{"compound": "tetragonal V-Cr compound V₂Cr₃", "space_group": "#139", "system": "neutral Cr-on-vanadium antisite (Cr_V), V-rich case, periodic cell with 25 atoms", "method": "HSE06 hybrid DFT", "remark": "doubtful: it includes the strain energy of another functional's geometry", "defect formation energy [eV]": 0.37}
{"compound": "triclinic Bi₃Sb₃S₄Te₅", "space_group": "#1", "method": "DFT-LDA", "remark": "doubtful: it includes the strain energy of another functional's geometry", "formation energy per atom [eV atom⁻¹]": -0.22}